Q: What does DFT (PBEsol) give for LiScPdGe (space group F-43m)?
A: The birefringence Δn (ne − no) is 0.000.